tetragonal NaLiIn2O4 in I-4; MACE-MPA-0 (machine-learned potential) (remark: doubtful: the cell and its end members may not have kept one structure); energy of mixing from NaInO2 and LiInO2 in the I-42d structure: 15.18 meV/atom